{"compound": "MgIn7Si4F24", "space_group": "No. 215", "method": "r2SCAN meta-GGA", "largest atomic moment [μB]": 0.44, "magnetisation [T]": 0.00, "lead of parallel spins over the best other order [meV per magnetic atom]": -3}
{"compound": "ScWSi", "space_group": "No. 62", "method": "r2SCAN meta-GGA", "volume [Å³ per atom]": 16.9}
{"compound": "LuRuB2", "space_group": "No. 62", "method": "DFT (PBEsol)", "bulk modulus [GPa]": 211}
{"compound": "RbTiWO5F", "space_group": "Ima2", "method": "r2SCAN meta-GGA", "volume [Å³ per atom]": 15.1}
{"compound": "RbCuPdSe5", "space_group": "P21/m", "method": "r2SCAN meta-GGA", "net magnetic moment [μB per atom]": 0.00}
{"compound": "CaMg3Cu(010) slab", "space_group": "No. 65", "method": "RPBE", "adsorption energy of H by RPBE [eV]": -0.42, "adsorption energy of S by RPBE [eV]": -2.75, "adsorption energy of H less that of S by RPBE [eV]": 2.33}
{"compound": "Mn2FeTaO6", "space_group": "No. 146", "method": "r²SCAN+U", "largest atomic moment [μB]": 4.15, "magnetisation [T]": 0.51, "lead of parallel spins over the best other order [meV per magnetic atom]": -114}
{"compound": "BaMgCdSe3", "space_group": "Cmcm", "method": "r²SCAN+rVV10", "density [g/cm³]": 5.36, "energy above competing phases [meV/atom]": 78, "cohesive energy [eV/atom]": 3.71}
{"compound": "GdOs2Al2B(001) slab", "space_group": "No. 123", "method": "r2SCAN meta-GGA", "remark": "on (001), next to Gd", "barrier to splitting adsorbed CH4 in r2SCAN [eV]": 0.77, "barrier to splitting gaseous CH4 in r2SCAN [eV]": 0.548, "transition-state energy for splitting CH4 in r2SCAN [eV]": 0.55}
{"compound": "Hg27S26Cl", "space_group": "No. 216", "method": "HSEsol", "formation energy [eV per atom]": -0.27}
{"compound": "CdSiN2(210) slab", "space_group": "No. 33", "method": "r2SCAN meta-GGA", "surface energy [J/m²]": 1.82}
{"compound": "BaBi4O9", "space_group": "No. 13", "method": "r2SCAN meta-GGA", "shear modulus [GPa]": 27, "Young's modulus [GPa]": 74}
{"compound": "Cu16Mg7TiO32", "space_group": "No. 5", "method": "r²SCAN+U", "calculated band gap [eV]": 0.38}
{"compound": "alpha-GeTe", "space_group": "R3m", "method": "r2SCAN meta-GGA", "electrons' distance to the next band at their edge [eV]": 0.31, "holes' least distance to the next band, among the states near their edge [eV]": 1.34, "hole mass in the lightest direction [mₑ]": 0.14, "hole mass in the heaviest direction [mₑ]": 0.21, "distance from the holes' edge to the other spin's [eV]": 0.00, "holes' distance to the next band at their edge [eV]": 1.46, "lab value": "hole mass 0.3 m_e (2e+20 carriers per cm³, density-of-states)"}
{"compound": "Ti5TaC5", "space_group": "C2/m", "system": "(20-1) surface", "method": "r2SCAN meta-GGA", "surface energy [J/m²]": 2.05}
{"compound": "ScCu2Zn9", "space_group": "No. 141", "method": "r2SCAN meta-GGA", "mean energy of a set of vacancies [eV]": 0.93}